Computed values

| Compound | Case | Functional | Remark | Result |
|---|---|---|---|---|
| CHF3 on Si-CH3-terminated α-cristobalite SiO2(101) (4.9 Si-CH3 per nm²) | coverage 0.61 per nm², intact | rev-vdW-DF2//r2SCAN+rVV10 | not checked against measurements | E_slab+ads − E_slab − E_ads,free -0.23 eV |
| pyridine adsorbed on bare α-Al2O3(0001) | coverage 0.73 per nm², intact | HSE06-D3//r2SCAN+rVV10 | - | E_slab+ads − E_slab − E_ads,free -2.13 eV |
| NH3 on the fully Si–F terminated Si(111) surface | coverage 0.87 per nm², intact | RPA+rSE@PBEsol//r2SCAN+rVV10 | not checked against measurements; an idealized termination | E_slab+ads − E_slab − E_ads,free -0.41 eV |
| SiMe2(NMe2)2 adsorbed on Si0.5Ge0.5(100), with OH on each dimer's Si and H on its Ge, on alternate sides of the row | coverage 0.82 per nm², intact | HSE06-D3//r2SCAN+rVV10 | not checked against measurements; one random arrangement of the alloy | E_slab+ads − E_slab − E_ads,free -0.94 eV |
| MoOCl2/Mo(111) | - | rev-vdW-DF2 | this method missed its lab check | chemisorption or physisorption energy (negative if bound) -6.58 eV; energy of formation from Mo(s), HCl(g), H2O(g) and H2(g) -5.50 eV |
| CH3F adsorbed on bare Ru(0001) | coverage 0.99 per nm², intact | vdW-DF2 | the same calculation in r2SCAN+rVV10 missed its lab check | E_slab+ads − E_slab − E_ads,free -0.27 eV |
| GaMe3 adsorbed on bare monoclinic HfO2(001) | coverage 0.95 per nm², intact | RPBE-D3//r2SCAN+rVV10 | not checked against measurements; the surface is metastable, as it has a lower form | E_slab+ads − E_slab − E_ads,free -1.07 eV |
| atomic Cl adsorbed on β-Si3N4(0001) with 6.0 F and 6.0 NH per nm² | coverage 0.67 per nm² | rev-vdW-DF2//r2SCAN+rVV10 | not checked against measurements; the gap nearly closes, so it's sensitive to the cell and method | E_slab+ads − E_slab − E_ads,free -0.63 eV; ΔE_ads relative to ½ Cl2(g) 0.78 eV |